| formula | symmetry | system | theory | remark | ΔE relative to the R3m ordered structure (20% unlike pairs) [meV atom⁻¹] |
|---|---|---|---|---|---|
| Pb4SSe2Te | No. 160 | R3m order with 30% unlike pairs | GFN1-xTB (tight binding) | - | 0.618 |
| W2S3Se | R3m | R3m order with 5% unlike pairs | rVV10 | - | 0.114 |
| Hf2Nb2WC5 | R3m | R3m order with 10% unlike pairs | OFR2 | doubtful: it includes the strain energy of another functional's geometry | 20.65 |
| Ge4SSeTe2 | No. 160 | R3m order with 10% unlike pairs | DFT (PBEsol) | - | 1.247 |
| Cd2HgZn2Te5 | No. 160 | R3m order with 10% unlike pairs | SG4 | doubtful: it includes the strain energy of another functional's geometry | -0.226 |